Formula; Space group; Case; Method; Greatest distance moved by any host atom [Å]
InAlPSb; P3m1; neutral Al interstitial, 36-atom cell; r2SCAN; 2.701
tetragonal BaGa6Zn2; P4/mmm; neutral hydrogen at an interstitial site (H(i)), 36-atom cell; PBEsol; 0.105
tetragonal Br2Cl4Cs2Sn; I4/mmm; neutral chlorine self-interstitial (Cl(i)), 36-atom cell; r2SCAN; 0.887
Al3N2As; P3m1; neutral Li interstitial, 36-atom cell; r2SCAN; 1.355
orthorhombic Pd2PuSi2; Fmmm; neutral nitrogen at an interstitial site (N(i)), 30-atom cell; PBEsol; 0.469
tetragonal CaPb4S5; I4/m; neutral lead self-interstitial (Pb(i)), 30-atom cell; r2SCAN; 1.326
rhombohedral B5Ga2P6Sb; R3m; neutral phosphorus-site vacancy (VP) (site 6 of 6), 42-atom cell; r2SCAN; 0.376
orthorhombic Ge2HfO8Ti; Imm2; neutral hydrogen at an interstitial site (H(i)), 24-atom cell; r2SCAN; 0.227
LaZnF5; C2/c; neutral F vacancy (site 1 of 3), 28-atom cell; HSE06; 0.168
TiMo3C2N2; P3m1; neutral H interstitial, 32-atom cell; r2SCAN; 0.089
rhombohedral CGe3Te4Y8; R-3m; neutral yttrium self-interstitial (Y(i)), 32-atom cell; r2SCAN; 0.930
trigonal AsBeHSr; P3m1; neutral hydrogen self-interstitial (H(i)), 36-atom cell; r2SCAN; 0.133